Simulation summary

formula	symmetry	case	functional	remark	electron affinity [eV]
Cl2 Cu1 K1	-	(11-20) surface slab, about 10 Å thick (on the ordered crystal's own axes), with Cs for the outermost K	vdW-DF2	-	2.48
In4S3Se3	Pm	sheet, 2 layers	PBEsol+D3	doubtful	4.56